MACE-MPA-0+D3(BJ) (machine-learned potential) run on Ga2AlN3 (P3m1) finished: bulk modulus K = 172 GPa
PBEsol run on 4H-SiC (P63mc), started as P63mc finished: bulk modulus K = 222 GPa [experimental value: bulk modulus = 220 GPa (4H, 300 K, adiabatic, from measured elastic constants)]
PET-MAD-S 1.6 (machine-learned potential) run on monoclinic ScGa2Y3N6 (Cm, #8) finished: bulk modulus K = 133 GPa
EAM (force field) run on hexagonal Co6PtNi (P-6m2, #187) finished: bulk modulus K = 197 GPa
PBEsol run on rhombohedral In2GaAlSe6 (R3, #146) finished: bulk modulus K = 70 GPa
PBEsol run on tetragonal TiTaRuAl (P4mm, #99) finished: bulk modulus K = 160 GPa
PBEsol run on Co2AlGa (Fm-3m), on the lattice of Co2MnGa finished: bulk modulus K = 211 GPa
MACE-MPA-0 (machine-learned potential) run on monoclinic CoIrNi2Si4 (Pm, #6) finished: bulk modulus K = 172 GPa